crystal & case & functional & magnetic moment within the fragment of 1 Ru and 1 Cl's atomic spheres (at 129.54 fs) [μB] & magnetic moment within the fragment of 1 Ru and 1 Cl's atomic spheres (at 154.46 fs) [μB] & magnetic moment within the fragment of 1 Ru and 1 Cl's atomic spheres (at 183.98 fs) [μB] & magnetic moment within the fragment of 1 Ru and 1 Cl's atomic spheres (at 218.86 fs) [μB] & magnetic moment within the fragment of 1 Ru and 1 Cl's atomic spheres (at 263.52 fs) [μB] \\
\hline
initially adsorbate-free Ru(0001) slab with Cl added at an areal density of 7.9 nm⁻² & recoil ejection of RuCl from the surface, kick along the outward normal to the group fragment of 1 Ru and 1 Cl as a whole with ligands that it shared with its neighbours, which has 9 Ru-Ru, 2 Ru-Cl and 2 Cl-Ru bonds to the surface and whose Ru lies 2.09 Å below the highest atom, 0.76 nm² cell at 0 K, one trajectory after a recoil of 10.08 eV & r²SCAN molecular dynamics & 3.36 & 3.25 & 3.19 & 3.14 & 2.95 \\